DFT-r2SCAN gives a neutral C self-interstitial in monoclinic YCBr [C2/m, monoclinic] (simulation box of 24 atoms) a D(E) averaged from about 0.4 eV below to about 0.4 eV above EF of 0.130 states/eV per atom.